According to HSE, a near-interface dangling-bond defect on a Si atom bonded to three O atoms, in SiO2 on (001) silicon (model 3) (3.6 Å into a-SiO2 from interface 2 (EF = E_VBM of Si, μ set by H2 molecules)) (remark: one site in one model; not checked against measurements) has a defect formation energy from the H-passivated site, charge state +1 of 1.89 eV, a defect formation energy from the H-passivated site, charge state 0 of 1.97 eV and a defect formation energy from the H-passivated site, charge state -1 of 3.82 eV.
According to r²SCAN, a C dangling bond (backed by three Si) near the interface of nitrided SiO2 on 4H-SiC(11-20) (0.8 Å into the 4H-SiC from interface 2, Fermi level at the VBM of 4H-SiC, against H2 molecules) (remark: one site in one model; not checked against measurements) has a defect formation energy from the H-passivated site, charge state 0 of 2.08 eV and a defect formation energy from the H-passivated site, charge state -1 of 3.42 eV.